DFT results

r2SCAN meta-GGA run on Pu2Ga [P63/mmc] finished: shear modulus = 30 GPa, Young's modulus = 76 GPa
DFT (PBEsol) run on zinc-blende CdSe [#216] finished: formation energy = -0.6 eV per atom; vs observed: CdSe (hexagonal, P63mc): formation enthalpy -136 kJ/mol
r2SCAN+rVV10 run on Tb4SnSe3 [#139], (001) surface plane finished: surface energy = 0.8 J/m²
r2SCAN+rVV10 run on MoAl31Bi16P16 [#5] finished: formation energy = -0.3 eV per atom
r2SCAN meta-GGA run on Cu2ZnSiTe2Se2 [C2] finished: density = 5.54 g/cm³, cohesive energy = 3.28 eV/atom
r2SCAN meta-GGA run on Mg6VO8 [Fm-3m] finished: density = 3.64 g/cm³, energy above competing phases = 27 meV/atom, cohesive energy = 5.40 eV/atom
r2SCAN meta-GGA run on La3Ga4 [#148], (4-3-11) surface plane finished: surface energy = 0.9 J/m²
r2SCAN+DMFT at 600 K with a fixed double counting, paramagnetic, from the conductivity under 0.5 eV run on Co2TiGe [Fm-3m], double counting: fixed, kelvin: 600, wavelength: 633 finished: plasma energy of the conductivity under 0.5 eV by DMFT = 3.07 eV
r2SCAN meta-GGA run on CsCl-type VTc, (211) surface plane finished: surface energy = 3.4 J/m²
band alignment in G0W0 (on r2SCAN's bands) run on SnSe2 [#122], (110) surface plane finished: ionisation energy by G0W0 = 6.70 eV, electron affinity by G0W0 = 4.45 eV; vs observed: SnSe2 (P-3m1): electron affinity 5.18 eV (n-type)
r2SCAN+U run on SrV4O8 [#12] (remark: the magnetic order is undecided) finished: magnetic moment = 0.5 μB per atom
r2SCAN meta-GGA run on Pt5AlSb [P4/mmm] finished: shear modulus = 75 GPa, Young's modulus = 201 GPa
PET-MAD run on Ni7B3 [#186], (10-10) surface plane finished: adsorption energy of whole H2 by a learned potential, which relaxed the structures = -0.72 eV
DFT (PBEsol) run on LiRhIn2 [#225], (210) surface plane finished: surface energy = 1.2 J/m²
DD-r2SCANH with spin-orbit coupling run on B4 ZnO finished: excess of the least direct gap over the band gap by DD-r2SCANH = 0.00 eV
r2SCAN+rVV10 run on cubic perovskite SrNbO3 [Pm-3m], (100) surface finished: surface energy = 1.5 J/m²
DFT-LDA run on CaNiGa4 [#63] finished: volume = 16 Å³ per atom
r2SCAN+rVV10 run on Cu2BeSiTe4 [#82] finished: volume = 25 Å³ per atom
r2SCAN meta-GGA run on rhombohedral perovskite LaNiO3, neutral missing O atom (v_O), O-rich finished: formation energy = 2.4 eV
r2SCAN meta-GGA run on SrPrInO4 [#19], (001) surface plane (remark: 4f levels left out) finished: ionization energy = 4.5 eV
HSE06 hybrid DFT run on MgSiSb2 [I-42d] finished: formation energy = -0.1 eV per atom
r2SCAN meta-GGA run on ZrS [#129] finished: surface energy of the lowest termination of the easiest face = 0.35 J/m², work function of the lowest termination of the easiest face = 3.34 eV
r2SCAN meta-GGA run on Zr3Co4Ge4 [#71], (110) surface plane finished: surface energy = 2.0 J/m²
r2SCAN meta-GGA run on Nd3Ru2B2N3 [#139] finished: bulk modulus = 183 GPa
HSE06 hybrid DFT run on NiGaCrO4 [P4122] finished: theoretical band gap = 4.5 eV
r2SCAN+rVV10 run on Zr3SnC [Cmcm] finished: density = 7.12 g/cm³, energy above competing phases = -19 meV/atom, cohesive energy = 6.64 eV/atom, states at Fermi level = 0.50 per eV per atom
r2SCAN meta-GGA run on BaSrNb2O6 [#225] finished: surface energy of the lowest termination of the easiest face = 0.63 J/m², work function of the lowest termination of the easiest face = 1.00 eV
r2SCAN meta-GGA run on Zn15Ge16SbP32 [#82] finished: formation energy = -0.2 eV per atom
band alignment in G0W0 (on r2SCAN's bands) run on Na2TeO3 [#14], (100) surface plane (remark: about 0.5 eV more on a face of like energy) finished: ionisation energy by G0W0 = 6.12 eV, electron affinity by G0W0 at the most stable face = 0.68 eV
r2SCAN meta-GGA run on Sc5HfN4 [#12], neutral missing N atom (v_N) finished: change of the net moment by a vacancy = 0.00 μB
r2SCAN meta-GGA run on KLiZnTe2 [I-4m2], neutral Zn vacancy, Zn-rich finished: formation energy = 2.5 eV
DFT (PBEsol) run on Hf3GaN [#63] finished: theoretical band gap = 0.0 eV